First-principles data

Compound; Space group; Case; Method; Remark; Ionization energy [eV]
ordered InBr0.5I0.5; Amm2, orthorhombic; freestanding sheet, number of layers: 3; r2SCAN+rVV10; doubtful; 4.8